Task: estimate the WC result for tantalum diarsenide [#139] (remark: doubtful: it includes the strain energy of another functional's geometry).
Answer: E_f -0.30 eV/atom